1. Ag2PRbSSe3 [Cm, No. 8]: r²SCAN+rVV10 calculated band gap 1.02 eV
2. Ba2CuH6Na [Fm-3m, No. 225]: HSE06 hybrid DFT calculated band gap 1.69 eV
3. Ge2Mn2O7 [C2/m, No. 12]: HSE06 hybrid DFT calculated band gap 1.86 eV
4. CaO6SiTe [P312, No. 149]: r2SCAN meta-GGA calculated band gap 4.29 eV